r2SCAN predicts that Zn at the Σ5 (001) twist grain boundary in fcc Ir (most stable site, one solute atom per 0.74 nm²) has a distance between the zinc solute and its closest iridium neighbor of 2.77 angstrom, a Bader charge of the Zn solute of 0.69 e and a Voronoi volume of the Zn solute of 16.0 Å^3.